First-principles data

Sn2Ru (I4/mcm) | DFT-LDA | DOS near EF (about ±0.4 eV): 0.686 states/eV per atom
CuNiMg4 (P4/mcc) | DFT-LDA | DOS near EF (about ±0.4 eV): 0.394 states/eV per atom
Mg5Pt6Ni (Immm) | hybrid DFT (HSE06) | DOS near EF (about ±0.4 eV): 0.304 states/eV per atom
GaZn2BaP (I4mm) | DFT (r2SCAN) | DOS near EF (about ±0.4 eV): 0.170 states/eV per atom
Rh3ScSi7 (R-3c), Sn atom occupying a Si lattice site (Sn_Si) (9-fold site), on 1 of 28 sublattice sites | hybrid DFT (HSE06) | DOS near EF (about ±0.4 eV): 0.136 states/eV per atom
In3GdYb2 (P-3m1) | PBEsol+SOC (remark: 4f moments left out) | DOS near EF (about ±0.4 eV): 0.902 states/eV per atom | maximum spin magnetic moment on a single atom: 6.747 μB | maximum absolute site-resolved orbital moment m_orb: 0.130 μB
Rh2SrB2 (Fddd) | r2SCAN+SOC | DOS near EF (about ±0.4 eV): 0.223 states/eV per atom
MgCo6GaC2 (Fm-3m), neutral Co-on-Mg antisite, 40-atom cell | hybrid DFT (HSE06) | DOS near EF (about ±0.4 eV): 0.279 states/eV per atom | spin polarization near the Fermi level: -8.97 % | maximum spin magnetic moment on a single atom: 2.490 μB
Ru2ZrSiGe (I4mm) | AM05 | DOS near EF (about ±0.4 eV): 0.473 states/eV per atom
Al3Ga2N3P2 (R3m), Si atom occupying a P lattice site (Si_P) (next to 1 Al and 3 Ga), on 1 of 8 sublattice sites | DFT (r2SCAN) | DOS near EF (about ±0.4 eV): 0.090 states/eV per atom
ZnAgMgSr (R3m) | DFT (r2SCAN) | DOS near EF (about ±0.4 eV): 0.523 states/eV per atom
Ga2HgZn3V2 (Fmmm) | DFT (r2SCAN) | DOS near EF (about ±0.4 eV): 0.378 states/eV per atom | Voigt–Reuss–Hill shear modulus: 71.06 GPa | E_VRH: 180.2 GPa | enthalpy of mixing ΔH_mix from the P4/mmm end members VZn2Ga and VHg2Ga: 34.21 meV/atom | Poisson's ratio (Voigt–Reuss–Hill average): 0.268 | aggregate compressional wave velocity VP: 4.993 km/s
BiPt6Mg (P4/mmm) | hybrid DFT (HSE06) | DOS near EF (about ±0.4 eV): 0.415 states/eV per atom
BiGa2Sr5 (I4/mcm) | BLYP | DOS near EF (about ±0.4 eV): 0.845 states/eV per atom
Ta2Hf2C3 (R3m) | hybrid DFT (HSE06) (remark: doubtful: the average over energy may be far from the value at the Fermi level itself, and can even change the other way) | DOS near EF (about ±0.4 eV): 0.298 states/eV per atom
CuPt2 (Pnma) | v2-sregTM | DOS near EF (about ±0.4 eV): 0.864 states/eV per atom
Sn4TaS7Se3 (P3m1), Ga atom occupying a Sn lattice site (Ga_Sn) (site 3 of 4), on 1 of 12 sublattice sites | HSE06+D3(BJ) | DOS near EF (about ±0.4 eV): 0.155 states/eV per atom
Ge5SiC (Imm2), In atom occupying a Ge lattice site (In_Ge) (site 7 of 10), 5% In doping | optPBE-vdW | DOS near EF (about ±0.4 eV): 0.148 states/eV per atom
GaRh2YSi (P4/nmm) | mBEEF | DOS near EF (about ±0.4 eV): 0.535 states/eV per atom
ZnV2O4 (I41/amd), Ru substituting for V, 1 in 8 | GAM | DOS near EF (about ±0.4 eV): 0.676 states/eV per atom | spin polarization near the Fermi level: 8.75 % | total magnetization of the cell: 1.399 μB | maximum spin magnetic moment on a single atom: 1.849 μB
Pd3Pt3Ti2 (P63/mmc), neutral Pd-on-Ti antisite (Pd_Ti) (site 1 of 2), 48-atom host supercell | BEEF-vdW | DOS near EF (about ±0.4 eV): 0.530 states/eV per atom
VTiTaC3 (P3m1), neutral Ti vacancy, 24-atom cell | r2SCAN+rVV10 | DOS near EF (about ±0.4 eV): 0.319 states/eV per atom
1T-zirconium(IV) telluride, Ga atom occupying a Zr lattice site (Ga_Zr), 25% Ga doping | DFT-LDA | DOS near EF (about ±0.4 eV): 0.452 states/eV per atom
CePd2Al7In (Cm) | HSE12s | DOS near EF (about ±0.4 eV): 0.178 states/eV per atom | spin polarization near the Fermi level: -0.17 % | maximum spin magnetic moment on a single atom: 1.000 μB